Calculated properties

We ran r2SCAN on R3m InGaZnO4 with 11.1% of the In atoms replaced by Ce (1.4×10²¹ cm⁻³) (Ga and Zn each in their own layers, supercell of neutral dopants, lattice constants from undoped r2SCAN, m dopant site) (remark: not checked against measurements; the cell's shape limits the site symmetry) and found that its average Ce nearest-neighbor distance is 2.329 angstrom, its minimum nearest-neighbour distance of Ce is 2.325 angstrom, its maximum nearest-neighbour distance of Ce is 2.332 angstrom, its off-centre displacement of cerium is 0.06 angstrom and its average nearest-neighbor distance of the replaced atom in the undoped crystal is 2.188 angstrom.